Calculated properties

When TaMoAs₂ (space group Imm2, No. 44) is calculated with HSE06 hybrid DFT (remark: doubtful: it includes the strain energy of another functional's geometry), the ΔHf is -0.49 eV atom⁻¹.
When ZrAl (space group P4/mmm) is calculated with RPA@r2SCAN, the ΔHf is -0.47 eV atom⁻¹. Measurements on ZrAl (Cmcm) find a formation enthalpy of -85 kJ/mol.
We ran SCAN on Ta₂RuRh (space group Fm3̄m, No. 225) and found that its ΔHf is -0.28 eV atom⁻¹.
We ran MS1 on YScCS (space group P6̄m2, No. 187) and found that its ΔHf is -1.39 eV atom⁻¹.
We ran r2SCAN meta-GGA on Ba₃MoO₆ (space group C2/m, No. 12) and found that its ΔHf is -2.84 eV atom⁻¹.
We ran MS1 on Ba4SnSiS8 (space group Pm) and found that its ΔHf is -1.67 eV atom⁻¹.
We ran HSE06+D3(BJ) on AgHS (space group Aem2, No. 39) (remark: doubtful: it relaxed to a cell whose proportions differ from the given one's by over 8%) and found that its ΔHf is -0.16 eV atom⁻¹.
When MgSiPAs (space group I2₁2₁2₁, No. 24) is calculated with LDA+SOC (remark: doubtful: it includes the strain energy of another functional's geometry), the ΔHf is -0.36 eV atom⁻¹.
When Mg₆PtGa₂ (space group P6̄2m, No. 189) is calculated with PET-OMat-S (machine-learned potential), the ΔHf is -0.34 eV atom⁻¹.
We ran DFT (PBEsol) on NaInSe₂ (space group I4̄2d, No. 122) and found that its ΔHf is -0.77 eV atom⁻¹.
When ZrAgCu (space group P6̄m2, No. 187) is calculated with MS-PBEl, the ΔHf is -0.13 eV atom⁻¹.
We ran HSE06 hybrid DFT on HfInS₂ (space group R3̄m, No. 166) (remark: doubtful: it includes the strain energy of another functional's geometry) and found that its ΔHf is -1.25 eV atom⁻¹.
When Sr₂OTe (space group P4/nmm, No. 129) is calculated with r2SCAN meta-GGA, the ΔHf is -2.52 eV atom⁻¹.
We ran RPA@PBEsol on α-AuTi₃ (remark: doubtful: it includes the strain energy of another functional's geometry) and found that its ΔHf is -0.25 eV atom⁻¹.
We ran HSE06 hybrid DFT on ScTiCu (space group P4/nmm, No. 129) and found that its ΔHf is -0.09 eV atom⁻¹.
We ran DFT (PBEsol) on IrPdMg₂ (space group Fm3̄m, No. 225) and found that its ΔHf is -0.45 eV atom⁻¹.
We ran HSE06 hybrid DFT on Ag₃Sc₂Au₂Zn (space group P4̄m2, No. 115) and found that its ΔHf is -0.40 eV atom⁻¹.
We ran SG4 on TiNbW₂N₄ (space group Amm2, No. 38) and found that its ΔHf is -1.00 eV atom⁻¹.
When CaPdRhGe₂ (space group I4̄m2, No. 119) is calculated with HSE06 hybrid DFT, the ΔHf is -0.83 eV atom⁻¹.
We ran r2SCAN meta-GGA on LaLi₄In (space group Cmmm, No. 65) and found that its ΔHf is -0.19 eV atom⁻¹.
When Li₆YLuAs₄ (space group C2/m, No. 12) is calculated with HSE06 hybrid DFT, the ΔHf is -1.13 eV atom⁻¹.
When ordered Pd₂Ag₂Al₀.₅Ga₀.₅ (space group Cmmm, No. 65) is calculated with vdW-DF-cx (remark: doubtful: it includes the strain energy of another functional's geometry), the ΔHf is -0.40 eV atom⁻¹.
When Rh₃Ag₂Sb (space group P3̄m1, No. 164) is calculated with HSE06 hybrid DFT, the ΔHf is -0.15 eV atom⁻¹.
When LaIr₃Pt₂ (space group P6/mmm, No. 191) is calculated with DFT (PBEsol), the ΔHf is -0.46 eV atom⁻¹.